Rh5In3 [Cmmm, No. 65] / r²SCAN / compression modulus: 186 GPa
CuBO2 [Fddd, No. 70] / HSE06 / calculated Eg (direct): 3.48 eV
PbBi2O4 [P2, No. 3] / HSE06 / calculated Eg (direct): 2.70 eV
Cs3Bi7O9Te3 [P6_3cm, No. 185] / a fit to the RPA's screening (on r2SCAN's bands) / reciprocal screening length: 1.09 Å⁻¹
RhSiP [Pmn21], (100) surface / r²SCAN / work function φ: 4.81 eV
Cs3Y2I9 [C2/c, No. 15] / r²SCAN / net magnetic moment μ: 0.00 μB per atom
MgRuAl2 [Fm-3m, No. 225] / r²SCAN / calculated electronic band gap: 0.00 eV
Cd14SnSe16 [Cmm2, No. 35] / HSE06 / calculated electronic band gap: 1.41 eV
CoAlGe2Te6 [R3] / HSE06 / calculated electronic band gap: 1.52 eV
zinc metagermanate (ZnGeO3) [P-31c, No. 163] / r²SCAN / average volume per atom: 10.0 Å^3/atom
MoSi2N4 [R3m] / r2SCAN+rVV10 / average volume per atom: 10.3 Å^3/atom
TiTa2O7 [P-1], elements: metals / HSE06 / minimum anti-site pair energy: -0.02 eV
Ag23PbCdO4(PO4)7(100) [P1, No. 1] / r²SCAN (remark: may be polar) / surface energy: 0.51 J/m^2
Zr2Ni5Rh [Amm2, No. 38] / r²SCAN (remark: the magnetic order is undecided) / net magnetic moment μ: 0.06 μB per atom
LiSr2Nb5O10 [P21] / r²SCAN / net magnetic moment μ: 0.00 μB per atom
LiAlSnSiN4 [Pc, No. 7] / HSE06 / calculated Eg (direct): 4.13 eV
Tm6Ta5C11 [R-3m, No. 166] / r²SCAN (remark: 4f levels left out) / calculated electronic band gap: 0.00 eV
PtTi5O12 [P-42_1m, No. 113] / r2SCAN+U / compression modulus: 239 GPa
Mg5Zn14ScO(OH)20F19 [P1, No. 1] / r²SCAN / net magnetic moment μ: 0.00 μB per atom
Li4Mn7O16 [R-3m, No. 166] / r2SCAN+U / density: 4.01 g/cm³ / energy relative to the most stable decomposition products: 101 meV atom⁻¹ / N(EF): 0.27 per eV per atom
calcite-type indium borate(10-14) / r²SCAN / ionization potential (IP): 7.12 eV
InRhO3 [Pnma, No. 62] / r²SCAN / net magnetic moment μ: 0.00 μB per atom
Sc8ZrN9 [I4/mmm, No. 139] / r²SCAN / compression modulus: 220 GPa
La3Ir2O [C2/c, No. 15] / r²SCAN / E_f: -1.49 eV per atom
Na3B3Te2O12 [Ia-3d, No. 230] / r²SCAN / E_f: -1.78 eV per atom
NaMgSbO4 [I-42d, No. 122] / r²SCAN / modulus of rigidity (G): 57 GPa / Young's modulus E: 148 GPa
Sr2NiPdB2N2 [Pccm] / r²SCAN / modulus of rigidity (G): 60 GPa / Young's modulus E: 152 GPa
PtTiO4 [Cmmm, No. 65] / r²SCAN / average volume per atom: 10.7 Å^3/atom
PdHf8C4Br8(0001) [P3m1, No. 156] / PBEsol / surface energy: 0.15 J/m^2
CuTa2O6 [P21/c] / HSE06 / calculated electronic band gap: 3.45 eV [experiment: CuTa2O6 (phase not stated): band gap 2.4 eV]
Hf3NiAu2Al2Sn [Imm2], neutral Ni vacancy, Ni-rich / PBEsol / defect formation enthalpy ΔHf: 2.84 eV
Hf2C(10-14) [R-3m, No. 166] / r²SCAN / surface energy: 1.97 J/m^2